Computed values

Crystal & Space group & System & Functional & Result \\
\hline
Bi6UO12 & R-3 & - & r2SCAN & volume 16 A^3/atom \\
Cs10As2S3 & P4/mmm & - & HSE06+D3 & net spin moment 0.0 μB/atom \\
La2Ti2Sn2C & I4/mmm & - & r2SCAN & D_calc 6.38 g cm⁻³; E_compound − E_competing phases 83 meV per atom; cohesive energy 5.27 eV/atom; DOS at the Fermi level 0.43 per eV per atom \\
Na8UO6 & R-3 & (2-1-13)-oriented surface & r2SCAN & surface energy γ 0.3 J m⁻² \\